DFT results

We ran DFT (PBEsol) on hexagonal PdPt2La3Mg3 (space group P-62m) and found that its single-crystal elastic constant C33 is 109.5 GPa, its single-crystal elastic constant C44 is 35.99 GPa, its ν (Hill average) is 0.337, its aggregate compressional wave velocity VP is 3.752 km/s, its polycrystalline transverse sound velocity is 1.861 km/s and its θD from elastic constants is 219.1 K.
When tetragonal La5As4Bi (space group I4/mmm) is calculated with DFT (PBEsol), the single-crystal elastic constant C33 is 161.2 GPa, the single-crystal elastic constant C44 is 24.91 GPa, the ν (Hill average) is 0.257, the aggregate compressional wave velocity VP is 4.186 km/s, the polycrystalline transverse sound velocity is 2.394 km/s and the θD from elastic constants is 255.2 K.
We ran DFT (PBEsol) on La5PSb4 (space group I4/mmm) and found that its single-crystal elastic constant C33 is 149.7 GPa, its single-crystal elastic constant C44 is 19.60 GPa, its ν (Hill average) is 0.267, its aggregate compressional wave velocity VP is 4.073 km/s, its polycrystalline transverse sound velocity is 2.297 km/s and its θD from elastic constants is 239.0 K.
When tetragonal AlNi2Hf2As (space group I-42d) is calculated with DFT (PBEsol), the single-crystal elastic constant C33 is 252.3 GPa, the single-crystal elastic constant C44 is 81.45 GPa, the frequency of the highest optical mode at Γ in the computed cell is 337.1 cm-1, the ν (Hill average) is 0.264, the aggregate compressional wave velocity VP is 5.147 km/s and the polycrystalline transverse sound velocity is 2.913 km/s.
We ran DFT (PBEsol) on tetragonal Sn3ZnRh4Sr2 (space group P-4m2) and found that its single-crystal elastic constant C33 is 144.4 GPa, its single-crystal elastic constant C44 is 33.15 GPa and its ν (Hill average) is 0.362.
When Cd2HgO3 (space group R-3m) is calculated with DFT (PBEsol), the single-crystal elastic constant C33 is 251.4 GPa, the single-crystal elastic constant C44 is 1.06 GPa and the ν (Hill average) is 0.446.
When tetragonal Pd4SrSi2 (space group P4_2/mnm) is calculated with DFT (PBEsol), the single-crystal elastic constant C33 is 211.1 GPa, the single-crystal elastic constant C44 is 72.46 GPa, the ν (Hill average) is 0.325, the aggregate compressional wave velocity VP is 5.136 km/s, the polycrystalline transverse sound velocity is 2.615 km/s and the θD from elastic constants is 342.3 K.
We ran DFT (PBEsol) on PdGaO2 (space group R-3m) and found that its single-crystal elastic constant C33 is 573.4 GPa, its single-crystal elastic constant C44 is 43.40 GPa, its ν (Hill average) is 0.320, its aggregate compressional wave velocity VP is 6.128 km/s, its polycrystalline transverse sound velocity is 3.155 km/s and its θD from elastic constants is 469.9 K.
We ran DFT (PBEsol) on rhombohedral Au2Pd3Ca (space group R-3m) and found that its single-crystal elastic constant C33 is 210.2 GPa, its single-crystal elastic constant C44 is 35.40 GPa, its ν (Hill average) is 0.378, its aggregate compressional wave velocity VP is 3.800 km/s, its polycrystalline transverse sound velocity is 1.682 km/s and its θD from elastic constants is 220.8 K.
When tetragonal W2VTa3 (space group P4/mmm) is calculated with DFT (PBEsol), the single-crystal elastic constant C33 is 341.7 GPa, the single-crystal elastic constant C44 is 58.20 GPa, the ν (Hill average) is 0.370, the aggregate compressional wave velocity VP is 4.469 km/s, the polycrystalline transverse sound velocity is 2.030 km/s and the θD from elastic constants is 269.4 K.
When Tl2TaCl6 (space group P-3m1) is calculated with DFT (PBEsol), the single-crystal elastic constant C33 is 17.81 GPa, the single-crystal elastic constant C44 is 0.43 GPa, the frequency of the highest optical mode at Γ in the computed cell is 341.7 cm-1 and the ν (Hill average) is 0.357.
We ran DFT (PBEsol) on La2Ag2SiSn (space group P3m1) and found that its single-crystal elastic constant C33 is 79.24 GPa, its single-crystal elastic constant C44 is 49.76 GPa, its ν (Hill average) is 0.277, its aggregate compressional wave velocity VP is 4.163 km/s, its polycrystalline transverse sound velocity is 2.312 km/s and its θD from elastic constants is 265.5 K.
When tetragonal BiSc3Te2 (space group I4/mmm) is calculated with DFT (PBEsol), the single-crystal elastic constant C33 is 166.8 GPa, the single-crystal elastic constant C44 is 19.79 GPa, the ν (Hill average) is 0.286, the aggregate compressional wave velocity VP is 4.142 km/s, the polycrystalline transverse sound velocity is 2.267 km/s and the θD from elastic constants is 257.3 K.
We ran DFT (PBEsol) on tetragonal RhMo2V3 (space group P4/mmm) and found that its single-crystal elastic constant C33 is 419.9 GPa, its single-crystal elastic constant C44 is 42.13 GPa, its ν (Hill average) is 0.368, its aggregate compressional wave velocity VP is 6.131 km/s, its polycrystalline transverse sound velocity is 2.802 km/s and its θD from elastic constants is 391.9 K.
When V5W4Cr (space group P4/mmm) is calculated with DFT (PBEsol), the single-crystal elastic constant C33 is 406.9 GPa, the single-crystal elastic constant C44 is 37.01 GPa, the ν (Hill average) is 0.390, the aggregate compressional wave velocity VP is 5.191 km/s, the polycrystalline transverse sound velocity is 2.204 km/s and the θD from elastic constants is 309.6 K.
In experiments on NbC (Fm-3m), the Poisson's ratio is 0.229. We ran DFT (PBEsol) on hexagonal NbC (niobium carbide) (space group P-6m2) and found that its single-crystal elastic constant C33 is 723.2 GPa, its single-crystal elastic constant C44 is 47.19 GPa and its ν (Hill average) is 0.334.